Calculated properties

We ran r2SCAN+SOC on Na2SrTa2O7 in I4/mmm and found that its r2SCAN band gap with spin-orbit coupling is 2.60 eV.

When C17H14N4S in #4 is calculated with r2SCAN+SOC, the r2SCAN band gap with spin-orbit coupling is 2.16 eV.

We ran r2SCAN+SOC on Ca3AsBr3 in #221 and found that its r2SCAN band gap with spin-orbit coupling is 1.90 eV.

When LiAg2PaS4 in #10 is calculated with r2SCAN+SOC, the r2SCAN band gap with spin-orbit coupling is 0.54 eV.

When CoAs2 (P21/c) is measured, the band gap is 0.35 eV (thermal gap, approximate). We ran r2SCAN+SOC on CoAs2 in Pbca and found that its r2SCAN band gap with spin-orbit coupling is 0.57 eV.

We ran r2SCAN+SOC on C16H12BrN3S in #2 and found that its r2SCAN band gap with spin-orbit coupling is 1.06 eV.

When cubic cesium tin iodide in #221 is calculated with r2SCAN+SOC, the r2SCAN band gap with spin-orbit coupling is 0.09 eV.

We ran r2SCAN+SOC on BaIn2Si3O10 in #11 and found that its r2SCAN band gap with spin-orbit coupling is 3.81 eV.

When MgSeO4 (magnesium selenate) in #62 is calculated with r2SCAN+SOC, the r2SCAN band gap with spin-orbit coupling is 4.31 eV.

We ran r2SCAN+SOC on Li2InAlTe4 in I-4 and found that its r2SCAN band gap with spin-orbit coupling is 1.92 eV.

Experiment gives NbS3 (type II, P21/m) a band gap of 0.38 eV (Peierls gap 2Δ of the charge-density-wave state). We ran r2SCAN+SOC on NbS3 (niobium trisulfide) in #14 and found that its r2SCAN band gap with spin-orbit coupling is 0.48 eV.

We ran r2SCAN+SOC on NaAgAl2Te4 in #82 and found that its r2SCAN band gap with spin-orbit coupling is 1.89 eV.

We ran r2SCAN+SOC on NaNpTe2O8 in #2 and found that its r2SCAN band gap with spin-orbit coupling is 0.76 eV.

We ran r2SCAN+SOC on TlCuTiSe3 in P21/m and found that its r2SCAN band gap with spin-orbit coupling is 0.30 eV.

When Ba3SnTeS4 in #63 is calculated with r2SCAN+SOC, the r2SCAN band gap with spin-orbit coupling is 2.10 eV.

We ran r2SCAN+SOC on NaGe(CO3)(PO4) in #11 and found that its r2SCAN band gap with spin-orbit coupling is 5.15 eV.